Calculated properties

orthorhombic Al₃CoNi(010) (Imm2), 3.6 Å slab; DFT (PBEsol); net moment 0.24 μB/atom